SiC (space group F-43m), Si-site Be at the Si core of the 90° Lomer dislocation, Burgers vector 1/2⟨110⟩, line along ⟨110⟩, glide plane (001), core structure: 5/7 ring, one defect per 12.3 Å of line by r2SCAN (remark: the crystal between the cell's cores is strongly sheared) -> d_min(Be–X) in bulk, X = any neighboring atom, charge state -1 1.83 angstrom, net charge on the beryllium atom from Löwdin population analysis, for the bulk defect with total charge -1 1.49 e, Hirshfeld-projected atomic moment of beryllium in the bulk for defect charge -1 0.05 μB
Si (space group Fd-3m), Be interstitial at the interstitial-type Frank partial dislocation, Burgers vector 1/3⟨111⟩, line along ⟨110⟩, fault plane (111), core structure: 5/7 ring, with every atom fourfold, one defect per 15.4 Å of line by r2SCAN -> shortest interatomic distance to Be at the core in charge state 0 2.13 angstrom, Löwdin atomic charge of Be at the dislocation core (defect charge state 0) 1.33 e, distance r from the core center, most stable site, charge state 0 2.0 angstrom, ΔV/V (Voronoi) of its most favorable site in the clean core (q = 0) 2.4 %
GaSb (space group F-43m), Be substituting for Ga at the Sb core of a 90° Shockley partial, Burgers vector 1/6⟨112⟩, line along ⟨110⟩, glide plane (111), core structure: glide set, with the double-period reconstruction, one defect per 17.3 Å of line by r2SCAN -> d_min(Be–X) in bulk, X = any neighboring atom, charge state -1 2.48 angstrom, net charge on the beryllium atom from Löwdin population analysis, for the bulk defect with total charge -1 1.29 e